First-principles data

crystal  space group  method  formation energy [eV/atom]
Cu3Ni  Pm-3m, No. 221  HSE06  0.07
IrPtCu2Al4  P3m1  SOGGA  -0.56
SrPb3O4  Pm-3m, No. 221  r²SCAN  -1.53
ZnAg2SiS2Te2  Fmm2, No. 42  r2SCAN+SOC  -0.34